DFT results

Within r2SCAN molecular dynamics, the recoil ejection of F from the surface of amorphous HfO2 with 6.7 OH per nm², then modified (added HF: 0.8 per nm²) (outward normal impulse on the fluorine atom, bound to 1 surface hafnium atom and recessed 0.48 Å from the highest atom, recoil energy 8.904 eV, one trajectory in a 1.19 nm² cell at 0 K) (remark: the fragment may still share charge with the slab where its flight was stopped; a learned potential made the glass) is found to have a kinetic energy of the F along the normal (at 5.79 fs) of 7.87 eV, a kinetic energy of the F along the normal (at 12.06 fs) of 6.53 eV, a kinetic energy of the F along the normal (at 17.75 fs) of 5.65 eV, a kinetic energy of the F along the normal (at 25.09 fs) of 4.80 eV, a kinetic energy of the F along the normal (at 33 fs) of 4.17 eV and a kinetic energy of the F along the normal (at 39.98 fs) of 3.76 eV.